Computed values

According to LDA, GaB3N2As2 (Pmm2) has a volume of 13.2 A^3/atom.

At the r2SCAN level, Mg3Zn5Te8 (Pm, No. 6) shows a heat of formation of -0.73 eV/atom.

According to LDA, CdSnS2 (R3m, No. 160) (+1.5% uniaxial strain along [1-100], other dimensions held) has a directional harmonic mean hole mass ⟨1/mh*⟩⁻¹ of 0.257 m_e, a strain energy of 0.983 meV/atom and an axial stress under uniaxial loading (tensile positive) of 0.823 GPa.

At the PET-OMat-S (machine-learned potential) level, AsInP2 (Cm, No. 8) shows a volume of 22.6 A^3/atom.

According to HSE06@PBE, LiAg3Cl4 (C2/m, No. 12) (-1.5% biaxial strain in the (001) plane) has a calculated band gap of 2.90 eV.

According to PBEsol, MgCd2HgTe4 (Cm) (+2.4% uniaxial strain along [001], other dimensions held) has a me* of 0.06 m_e.

According to PBE, H2CoSeO5 (C2/c, No. 15) (-3% biaxial strain in the (001) plane, other dimensions held) has a net magnetization of 0.33 μ_B/atom.

According to PBE+D3(BJ), ZrWS4 (P-6m2, No. 187) (-2% biaxial strain in the (0001) plane) has a unit cell dimension a of 3.261 angstrom, a cell length c of 12.13 angstrom, a volumetric mass density of 5.993 g cm⁻³, an average nearest-neighbor distance ⟨dNN⟩ of 2.468 angstrom, a min. S–1NN distance of 2.430 angstrom and a largest S–ligand distance in the first coordination shell of 2.505 angstrom.